Simulation summary

ferroelectric orthorhombic hafnium(IV) oxide, La–Y defect pair (La(Hf)–Y(Hf))
functional: HSE06 hybrid DFT
remark: the host may rearrange around La_Hf–Y_Hf(+1); the host may rearrange around La_Hf(+1)
binding energy (positive if they attract) (La_Hf(+1) + Y_Hf(0) → La_Hf–Y_Hf(+1)): 0.71 eV